Crystal	System	Method	Remark	F dissociation energy to interstitial F 5.0 Å into a-InGaZnO<sub>4</sub>, E<sub>F</sub> at the VBM of a-InGaZnO<sub>4</sub> [eV]	Fluorine binding energy with respect to interstitial F 5.0 Å into amorphous InGaZnO<sub>4</sub> (positive = bound), Fermi level in the middle of the amorphous InGaZnO<sub>4</sub> band gap [eV]	Binding energy (positive if bound) relative to interstitial F 5.0 Å into the amorphous InGaZnO<sub>4</sub>, Fermi level at the CBM of amorphous InGaZnO<sub>4</sub> [eV]
Ga-site Sn with added F close to the a-HfO<sub>2</sub>/a-InGaZnO<sub>4</sub> interface	6.2 Å into the amorphous InGaZnO4 from interface 1	r2SCAN meta-GGA	one site in one model; not checked against measurements	0.24	0.24	0.24